Simulation summary

At the HSEsol level, Hf2TiNb3O9N3 (space group P21) shows a formation energy from the elements of -2.71 eV atom⁻¹.

At the DFT (r2SCAN) level, ZnBeTe2 (space group R3m) shows a formation energy from the elements of -0.49 eV atom⁻¹.